DFT results

[vdW-DF-C09] Pd3PtLa4 (Pmm2): density of states within about 0.4 eV of the Fermi level = 0.776 states/eV per atom
[HSE06] BiCdBaF, slab cut parallel to the (100) plane, around 9 Å in thickness, indices relative to the ordered structure's axes, outermost Bi exchanged for Sb: ionization potential = 3.2 eV
[HSEsol] VWS3Se (Imm2), substitutional arsenic on the sulfur site (site 2 of 3), substitution level 1/12: net spin moment of the cell = 4.765 μB, largest spin moment on one atom = 1.301 μB
[r2SCAN] SnSrRb2Te4 (I-42m): electron effective mass = 0.43 m_e
[r2SCAN] SnPb3SSe3 (Cm): volume = 28 Å³/atom
[LDA] Al2PAs (R-3m) (remark: doubtful: it includes the strain energy of another functional's geometry): formation energy = -0.3 eV/atom
[HSE06] Cd2RaSb2(11-20) surface (P-3m1), 12.0 Å thick film: ionization potential = 3.9 eV
[HSEsol] Ti2V4W3 (P-3m1), (10-11) surface, 10.2 Å film: calculated band gap = 0.0 eV